First-principles data

HfO2 in Pca21, Mg on Hf's site by DD-RSH-CAM → transition level above valence band (+2/+1) 0.58 eV, transition level below conduction band (+2/+1) 6.61 eV, transition level above valence band (+1/0) 1.75 eV, transition level below conduction band (+1/0) 5.44 eV, transition level above valence band (0/-2) 2.10 eV, transition level below conduction band (0/-2) 5.09 eV
Cu2Al2Se3S in C2, #5, V_Se, Wyckoff position 2a (0, 0.73, 0) by r²SCAN with HSE06 band edges → transition level above valence band (+2/0) 0.58 eV, transition level below conduction band (+2/0) 1.88 eV, transition level above valence band (0/-1) 1.71 eV, transition level below conduction band (0/-1) 0.76 eV, transition level above valence band (-1/-2) 2.06 eV, transition level below conduction band (-1/-2) 0.40 eV
TaI2Cl3 in P-1, #2, H_i by r²SCAN+rVV10 with HSE06 band edges → transition level above valence band (+1/0) 1.46 eV, transition level below conduction band (+1/0) 0.98 eV
BaCl2·H2O in Pnma, #62, V_H, on the 4c site with fractional coordinates (0.08, 0.25, 0.66) by r²SCAN with HSE06 band edges → transition level above valence band (+1/0) 1.28 eV, transition level below conduction band (+1/0) 5.33 eV, transition level above valence band (0/-1) 1.87 eV, transition level below conduction band (0/-1) 4.74 eV